Computed values

the gas-phase silylation Ni(CH2CHCH2)Cp + Si2Cl6 → Ni(SiCl3)Cp + SiCl3CH2CHCH2 / PW6B95-D3(BJ)//ωB97X-D3(BJ) (remark: not checked against measurements; a far lower saddle may exist) / transition-state enthalpy at 298 K (relative to the separated reactants, singlet path, step 2 of 2) 23.3 kJ/mol
reaction Ru(MeCp)2* + O* → Ru(MeCp)* + cyclo[C(CH3)(O)CHCHCHCH]* on Ru(0001) precovered with 7.5 O per nm², supercell area of 1.59 nm² / r2SCAN+rVV10//rev-vdW-DF2 (remark: the same calculation in rev-vdW-DF2 missed its lab check on clean surfaces' barriers; only an estimate, as no saddle converged; the clean surface's cell may differ in width; the clean surface's value is doubtful; it binds differently on the clean surface) / energy of the transition state less that on the clean surface, both relative to the gas 2.09 eV
elemental rhodium (Rh) (space group Fm-3m, No. 225), unsupported 2.96-nm-thick nanosheet with (110) faces, made, 22-atomic-layer-thick film / PBEsol on rescaled r2SCAN geometries (remark: functionals differ widely on its moments) / density of states at the Fermi level 1.38 states/(eV atom)
zinc-blende gallium monophosphide (space group F-43m, No. 216), rhodium substituting for gallium, q = +2 / DFT-r2SCAN (remark: such values missed their lab check, which had only other elements; one k-point can split like atoms by about 0.3 eV) / initial-state P 2p binding-energy shift from the perfect crystal (mean over 3 atoms 2.3 Å from the defect's centre, the lower in value of 2 sorts there) 1.17 eV / initial-state P 2p binding-energy shift from the perfect crystal (one atom 2.3 Å from the defect's centre, the higher in value of 2 sorts there) 1.24 eV / initial-state Ga 2p binding-energy shift from the perfect crystal (mean over 3 atoms 3.8 Å from the defect's centre) 0.57 eV / initial-state Ga 2p binding-energy shift from the perfect crystal (mean over 9 atoms 3.9 Å from the defect's centre) 0.55 eV
Si(100)-(2×1) passivated with one Cl per dimer atom (two per dimer), etch step Cl(g) → Cl (on its neighbour Si), with none of the surface's bonds parted (the first reaction of Cl• near the Si-Si back bond of (*Si)2(*SiCl)SiCl; doped with As; As in place of a subsurface Si, two bonds from the site), 1.18 nm² supercell / r2SCAN+rVV10 (remark: not checked against measurements; the product is barely a minimum; without the halogen atom's spin-orbit coupling) / reaction energy (from the separated reactants to the product) -2.65 eV
monoclinic zirconium(IV) oxide, technetium substituting for zirconium, charge -3, spin 1, about C1 symmetry, nucleus: Tc with 4 O at 1.98 to 2.13 Å and 2 Zr at 2.71 to 2.75 Å, part of the defect and with the most spin / DD-PBE0 on HSE06 geometries (remark: transition-metal guests' couplings missed their lab check; this charge is never the stable one; the ground state is unsure; the orbital term is left out, and may be large) / isotropic ⁹⁹Tc hyperfine coupling a -300 MHz / axial ⁹⁹Tc hyperfine coupling b (A∥ = a + 2b) 66.9 MHz
gaseous Mg(NHMe)(NEtMe)⁻, doublet, anion of: (ethylmethylamido)(methylamido)magnesium / ωB97X-D3(BJ) / zero-point energy 4.391 eV
the gas-phase reaction Hf(CH3O)(MeCp)2(CH3) + Si(NH2)4 → Hf(CH3O)(MeCp)(CH3)(NH2) + Si(NH2)3(cyclo[C(CH3)CHCHCHCH]), second reactant: a molecular model of an amino group; surface modeled: silicon nitride / ωB97M-V//ωB97X-D3(BJ) (remark: not checked against measurements) / reaction enthalpy at 298 K 138.1 kJ/mol / Gibbs energy of reaction at 100 °C and 1 bar 115.9 kJ/mol / Gibbs energy of reaction at 200 °C and 1 bar 110.5 kJ/mol / Gibbs energy of reaction at 300 °C and 1 bar 105.1 kJ/mol / Gibbs energy of reaction at 400 °C and 1 bar 99.8 kJ/mol
isolated gold adatom on the (110) surface of molybdenum subjected to 1.5% tensile biaxial strain / transition-state theory on PBEsol with r2SCAN+rVV10's prefactor (remark: not checked against measurements) / rate per path of hopping in the easiest direction (25 °C) 7.4e+07 s⁻¹ / rate per path of hopping in the easiest direction (100 °C) 4.8e+08 s⁻¹ / rate per path of hopping in the easiest direction (250 °C) 4e+09 s⁻¹ / rate per path of hopping in the easiest direction (400 °C) 1.3e+10 s⁻¹
a parallel bilayer of GaSe sliding from AbbA BccB to AbbA CaaC stacking, under a vertical pressure of 4 GPa, sites lettered from the bottom, anions in capitals / r2SCAN+rVV10 (remark: not checked against measurements) / 2D elastic constant C12 of one layer 20.4 N/m
Mo30Si45C25 with an amorphous structure, generated by melt quenching / DFT-PBEsol (remark: some light atoms bonded to each other; a learned potential made the glass) / typical distance from C to the nearest C 1.87 Å / typical distance from C to the nearest Mo 2.13 Å / typical distance from C to the nearest Si 1.92 Å / typical distance from Mo to the nearest Mo 2.87 Å / typical distance from Mo to the nearest Si 2.48 Å / typical distance from Si to the nearest Si 2.45 Å
the aqueous cleavage of the Si-Si bond of SiH3-SiH3 (a cluster model of silicon) by OH⁻, no further explicit waters, etchant at 1 mol/L, associative path / B3LYP-D4/C-PCM (remark: this method missed its lab check; the vibrations don't confirm a saddle; with so few waters the barrier may be far off) / Gibbs energy rise at 25 °C (between the two points that set ωB97M-V's barrier) 30.5 kJ/mol
otherwise bare Ge(001)-(2×1) strained −1.5% in plane, reaction GeH3* → GeH2* + H* (decomposition of an adsorbed fragment; the group's H moves to a surface Ge atom that is three or more bonds from its site) at the two atoms of one dimer (Ge-GeH3 and Ge-H), 2.48 nm² supercell / rev-vdW-DF2//r2SCAN+rVV10 (remark: not checked against measurements) / reaction energy 0.51 eV / reaction energy (to the product, at the best site found) -0.28 eV
amorphous form of Ga2O3, Ga atom (neighbours O at 1.89, 1.90, 1.91, 1.92 and 1.99 Å; nearest metal Ga at 2.76 Å; 4.85 Å from the defect) at an O vacancy holding one H (charge 0; as H on metal; the missing O was bonded to 3 Ga; nearest metals Ga at 2.0 Å, Ga at 2.1 Å, Ga at 2.1 Å, Ga at 3.0 Å and Ga at 3.2 Å) / DFT-r2SCAN (remark: a learned potential made the glass; this form is never the stable one in HSE06) / net s spin on the atom (in its PAW sphere) 0.002 electrons / net p spin on the atom (in its PAW sphere) 0.004 electrons / net d spin on the atom (in its PAW sphere) 0.004 electrons
nickel monoaluminide (NiAl) (space group Pm-3m, No. 221), Ru randomly substituted for Ni, 6.1 defects per 100 lattice sites, i.e. 12% of the Ni sublattice / DFT-PBEsol / root-mean-square displacement of the atoms from their lattice sites 0.04 Å / largest principal strain against the perfect crystal at equal volume (in any cell, uncertain by up to 2 points) 0.4 %
hydrogen adatom on Si-terminated MoSi2(112) (tetragonal) bearing 4.8 preadsorbed hydrogen atoms per square nanometre, supercell area of 1.65 nm² / optB88-vdW//rev-vdW-DF2 (remark: the same calculation in rev-vdW-DF2 missed its lab check on clean surfaces) / formation energy (against H2(g)) -0.23 eV
amorphous In-Ga mixed oxide with a molar In-to-Ga ratio of 2:1, O atom (of those within 4 Å) whose 1s level changes most at an O vacancy holding one H (charge +1) / LAK ΔSCF on r2SCAN geometries (remark: not checked against measurements; a learned potential made the glass; some sites aren't minima in HSE06; some sites include a lasting rearrangement of the glass) / scatter (1σ) of the core-level O 1s binding-energy shift (over 24 sites) 0.38 eV
HfSiO4 (space group I41/amd), N on O's site next to Ti on Hf's site, charge -1, atom: Hf with 7 O at 2.10 to 2.30 Å and 1 N at 2.25 Å, 2.2 Å from the defect / r2SCAN ΔSCF (remark: such values missed their lab check, which had only other elements; the frozen core may make Hf's shifts 10 to 20% too large) / core-level Hf 4f binding-energy shift (relative to the perfect crystal) -0.61 eV / initial-state part of the Hf 4f shift (relative to the perfect crystal) -0.50 eV / final-state (screening) part of the Hf 4f shift (relative to the perfect crystal) -0.11 eV
OH-terminated α-cristobalite SiO2(101) with 4.9 OH nm⁻² as single silanols, reaction La-O-H* + ZnEt2 → La-O-ZnEt* + C2H6 (next cycle's ligand exchange; following O-H* + LaCp3 → O-La(C5H5)2* + CpH and then O-La(C5H5)2* + H2O → O-La(C5H5)(OH)* + CpH and then O-La(C5H5)(OH)* + H2O → O-La(OH)2* + CpH; the grafted La is bonded to two O and two OH of the surface), cell area 1.63 nm² / r2SCAN+rVV10 (remark: not checked against measurements; the starting surface has a lower form) / reaction energy (from the separated reactants to the separated products) -2.36 eV / reaction energy (from the separated reactants to the adsorbed products, before desorption) -2.64 eV / desorption energy of the gaseous product 0.28 eV
regular Si-Si bond with added H and OH near the interface of SiO2 on Si0.75Ge0.25(001) strained to Si, Si0.75Ge0.25 side of interface 1, d = 1.6 Å / DFT-r2SCAN (remark: one site in one model; its depth differs with its charge; this method missed its lab check) / Si-H bond length (charge state 0) 1.488 Å / harmonic Si-H stretch wavenumber (charge state 0) 2128 cm-1 / anharmonic Si-H stretch wavenumber (charge state 0) 2040 cm-1 / harmonic Si-D stretch wavenumber (charge state 0) 1531 cm-1 / anharmonic Si-D stretch wavenumber (charge state 0) 1485 cm-1
Ge(001) surface with a 2×1 surface unit cell and H termination, reaction SnCl4(g) + H* → SnCl3* + HCl(g) (exchange with a surface group; the two bonds swap partners) at a surface Sn atom next to Ge, 2.56 nm² supercell / r2SCAN+rVV10 / zero-point correction to the activation barrier (from the adsorbed state) -0.09 eV / zero-point correction to the transition-state energy (relative to the separated reactants) -0.07 eV / zero-point correction to the adsorption energy before reaction 0.02 eV / zero-point correction to the reaction energy (from the separated reactants to the separated products) -0.01 eV
InP (space group F-43m), Ge on In's site at the P core of the 90° Shockley partial, Burgers vector 1/6⟨112⟩, line along ⟨110⟩, glide plane (111), core structure: glide set, with the double-period reconstruction, one defect per 16.7 Å of line / HSE06 on r2SCAN geometries (remark: the same calculation in r2SCAN missed its lab check in Si; includes the potential of a charged line, which depends on the cell) / binding energy to the dislocation (positive if they attract, charge +1) 0.18 eV
the aqueous cleavage of the Si-Ge bond of SiF3-Ge(SiH3)3 (a cluster model of SiGe) by water, 3 further explicit waters, in pure water, associative path / ωB97M-V/C-PCM//B3LYP-D4 (remark: this method missed its lab check; the change with temperature is unreliable; ωB97M-V's barriers for Ge and SiGe are far above those from measured etch rates) / log10 of the Eyring rate per bond in s⁻¹ (80 °C, in pure water) 0.1 / log10 of the Eyring rate per bond in s⁻¹ (160 °C, in pure water) 0.9
cubic In2O3 (space group Ia-3) in which Mn replaces 3.12% of the In atoms (9.5×10²⁰ cm⁻³), periodic neutral impurity centers of point group 2, first coordination shell of 6 O, pristine r2SCAN lattice vectors, non-SOC calculation / DFT-r2SCAN (remark: not checked against measurements; another form is close in energy, and other methods may prefer it) / band velocity relative to the undoped band's (corrected for the array's band folding, conduction band, at the level that one electron per dopant would reach) 0.96 / spectral weight kept by the unfolded band (conduction band, at the level that one electron per dopant would reach) 93 % / share of the band on Mn (conduction band, at the level that one electron per dopant would reach) 3.3 % / share of the band on the replaced atom before doping (conduction band, at the level that one electron per dopant would reach) 1.7 %